First-principles data

* cubic SrF2 (Fm-3m): r²SCAN first-neighbor distance r(Sr–F) 2.51 Å
* Y6Ru5Zn (Immm): r²SCAN imaginary part of the interband dielectric function at 0.5 eV 77, imaginary part of the interband dielectric function at 0.75 eV 46, imaginary part of the interband dielectric function at 1 eV 40, imaginary part of the interband dielectric function at 1.25 eV 24, imaginary part of the interband dielectric function at 1.5 eV 20, imaginary part of the interband dielectric function at 2 eV 12
* C21H15BrO (P-1): r²SCAN+rVV10 number of electrons in occupied 2p states per C atom 2.8, mean energy of the filled carbon 2p states measured from the valence band edge -4.79 eV, number of electrons in occupied 1s states per H atom 0.7, mean energy of the filled hydrogen 1s states measured from the valence band edge -5.89 eV, number of electrons in occupied 2p states per O atom 4.3, mean energy of the filled oxygen 2p states measured from the valence band edge -4.82 eV
* Nb2Si (P-62m): r²SCAN avg. Im ε_inter for λ from 800 to 2500 nm 35
* LaPt2Ga (Pnma): r²SCAN mean Bader charge on lanthanum atoms 1.70 e, mean Bader charge on platinum atoms -1.15 e, mean Bader charge on gallium atoms 0.60 e
* Ca2Cu3AgAl4 (P-4m2): r²SCAN small-sphere absorption in water over the 400–700 nm range 30 μm²/μm³, small-sphere absorption in water over the 700–1350 nm range 3.4 μm²/μm³
* FrPd2F5 (Imma): r²SCAN m*_DOS (electrons) 11 m_e, N_c at room temperature 9.6e+20 cm⁻³, CB1–CB2 separation within the CBM spin channel 0.02 eV, hole effective mass m_h* 1.5 m_e, valence band DOS mass 4.2 m_e, N_v at room temperature 2.1e+20 cm⁻³
* Ag2GaAlSe4 (I-4): r²SCAN+rVV10 shifted to the HSE06 gap calculated blueshift of the absorption onset from the bandgap 0.15 eV, direct-transition absorption onset at α = 10 × 10⁴ cm⁻¹ 3.17 eV, optical absorption coefficient for vertical transitions at a wavelength of 589 nm 1.2 per μm, limiting efficiency of a 0.5-micrometre-thick solar cell based on the direct absorption spectrum 20.9 %